DFT results

Zr6AlTe2 (P-62m, #189) / r2SCAN / imaginary part of the dielectric constant due to interband transitions at 0.5 eV: 64 / imaginary part of the dielectric constant due to interband transitions at 0.75 eV: 41 / imaginary part of the dielectric constant due to interband transitions at 1 eV: 31 / imaginary part of the dielectric constant due to interband transitions at 1.25 eV: 36 / imaginary part of the dielectric constant due to interband transitions at 1.5 eV: 37 / imaginary part of the dielectric constant due to interband transitions at 2 eV: 23